Simulation summary

isolated W adatom on Mo(110) under 1.5% biaxial tensile strain / r2SCAN+rVV10 / nearest-neighbor Mo distance at the saddle point of the minimum-barrier hop 2.35 angstrom / transition-state height above the clean surface's topmost atom, for the lowest-barrier hop 1.81 angstrom / Bader charge in the transition state (TS) of the easiest hop -0.19 e / Hirshfeld spin moment (absolute value) of the diffusing adatom at the top of the lowest hopping barrier 0.00 Bohr magnetons